DFT results

At the DFT (r2SCAN) level, ferruccite (NaBF4) (space group Cmcm) shows a formation energy per atom of -3.18 eV atom⁻¹. Experimentally, it has a formation enthalpy of -1843.5 kJ/mol (298 K).
At the DFT (r2SCAN) level, AgAlO2 (space group P63/mmc) (at 300 K) shows a frequency ω at which the normalized cumulative κ_L reaches 50% of 124 1/cm and a frequency ω at which the normalized cumulative κ_L reaches 90% of 389 1/cm.
At the r2SCAN with spin–orbit coupling level, Pt4ZrHf2Sb4 (space group I-42m) (remark: The undoped crystal's own electrons and holes change the coefficient by 10 μV/K or more up to 10¹⁸ per cm³ at 900 K, and the second set's often at heavier doping and lower temperature too. Those values hang on the gap, and on giving electrons and holes the same relaxation time. HSE06 gives these bands a gap of 1.33 eV) shows an intrinsic a-axis conductivity per unit relaxation time (σ_a/τ) at T = 600 K of 0.00011 ×10¹⁸ per Ω m s, an intrinsic a-axis conductivity per unit relaxation time (σ_a/τ) at T = 900 K of 0.0093 ×10¹⁸ per Ω m s, a σ_cc/τ at zero doping and T = 600 K of 0.00010 ×10¹⁸ per Ω m s and a σ_cc/τ at zero doping and T = 900 K of 0.0086 ×10¹⁸ per Ω m s.
At the DFT (r2SCAN) level, AuLaO3 (space group Pbcm) shows a Fröhlich polaron constant α of conduction electrons of 5.05, an electron-polaron binding energy E_b of 245 meV and a mean longitudinal optical phonon energy of 45 meV.
According to r2SCAN+U and HSE06, MnV5O12 (space group C2) has an optical dielectric constant of 6.73, a phonon contribution to the static permittivity of 4.86, a n of 2.59, a Δn of 0.465, a below-gap reflectance of 0.197 and an electronic part of the polarisability (α_el) of 38.6 Å³ per formula unit.
At the DFT (r2SCAN) level, Cr3Nb3C (space group Fd-3m) (remark: without LO-TO splitting) shows a top zone-centre optical mode of 677 1/cm.
At the DFT (r2SCAN) level, half-Heusler SnPtTi (remark: signs depend on the cell's orientation) shows a piezoelectric coefficient d14 of -7.2 pC/N.
According to r2SCAN+U, MnSb2O6 (space group P-31m) (at 600 K) has a lattice thermal conductivity along the a axis within a single 100 nm grain of 4.5 W/(m K), a lattice thermal conductivity along the b axis within a single 100 nm grain of 4.5 W/(m K) and a single-grain lattice thermal conductivity κ_l (c axis, 100 nm grain) of 2.4 W/(m K).
At the HSE06 with spin–orbit coupling level, p-type transport in Ba(C2H2O4)(C2O4)·2H2O (space group C2/c) (remark: The holes are so heavy that they may hop rather than move in bands, which the calculation assumes) shows a peak thermoelectric power factor per relaxation time at room temperature of 6.9 ×10¹⁰ W/(m K² s), a peak thermoelectric power factor per relaxation time at 600 K of 4.9 ×10¹⁰ W/(m K² s) and a peak thermoelectric power factor per relaxation time at 900 K of 3.8 ×10¹⁰ W/(m K² s).
According to DFT (r2SCAN), Ti4InN3 (space group P6_3/mmc) has a ħΩ_p of 1.7 eV, an rms electron speed at E_F of 0.24 ×10⁶ m/s, a Fermi-level density of states g(E_F) summed over spin of 0.21 per eV per atom, a total e–ph coupling constant of 0.20, a transport EPC parameter of 0.21 and a λ_tr-weighted median phonon energy of 32 meV.
At the r2SCAN+rVV10 level, La2ZrSe5 (space group Pnma) shows a La a-axis RMS displacement at 298 K of 0.097 Å, an rms displacement of La along the b axis at 298 K of 0.078 Å, a u_rms,∥c(La, 298 K) of 0.091 Å, a Zr a-axis RMS displacement at 298 K of 0.085 Å, an rms displacement of Zr along the b axis at 298 K of 0.085 Å and a u_rms,∥c(Zr, 298 K) of 0.079 Å.
According to r2SCAN+rVV10, HfSeS (space group P2_1/m) has an avg. on-site spring constant k of Hf of 174 N/m, an avg. on-site spring constant k of Se of 127 N/m and an avg. on-site spring constant k of S of 136 N/m.
According to r2SCAN+rVV10, rhombohedral Bi (space group R-3m) has a pressure coefficient of the highest-frequency mode of -1.9 cm-1/GPa, a mode Grüneisen parameter of the highest-frequency phonon of -0.50, a min. Grüneisen γ (modes ≥ 50 cm-1) of -1.6 and a bulk modulus of 31 GPa. In experiments on it, the bulk modulus is 31 GPa (polycrystal).
At the DFT (r2SCAN) level, BaGe6N8 (space group Imm2) shows a d_NN(Ge–N) of 1.79 Å and a d_NN(Ba–N) of 2.82 Å.
According to hybrid DFT (HSE06), GeSe2O6 (space group P2_1/c) has an optical dielectric constant of 3.20, a n of 1.79, a Δn of 0.116, a below-gap reflectance of 0.080 and an electronic part of the polarisability (α_el) of 12.9 Å³ per formula unit.
According to DFT (r2SCAN), CuPdBa2P2 (space group P-6m2) has a relative increase in electrical resistivity with temperature at room temperature of 0.37 % per K, a ρ(77 K) of 5.0 μΩ-cm, a resistivity of a 8 nm nanowire along the most favorable of the three axes at room temperature of 35 μΩ-cm, an electronic mean free path λ at room temperature weighted by contribution to the current of 11 nm, a Drude scattering time τ at room temperature of 14 fs and an electron thermal conductivity k_e at room temperature (WF law) of 23 W/(m K).